{"compound": "MgCu2-type SrAl₂", "space_group": "Fd3̄m", "method": "PBEsol", "density of states within about 0.2 eV of the Fermi level [states/eV per atom]": 0.488, "Drude plasma energy (mean over directions) [eV]": 5.166, "resistivity times mean free path, ρλ (mean over directions) [10⁻¹⁶ Ω m²]": 13.04}
{"compound": "NbW₃", "space_group": "Cmmm", "system": "(001)-plane biaxial strain: -3%", "method": "PW91", "density of states within about 0.2 eV of the Fermi level [states/eV per atom]": 0.446, "energy relative to the unstrained cell [meV/atom]": 46.15, "mean in-plane stress, positive in tension [GPa]": -15.63}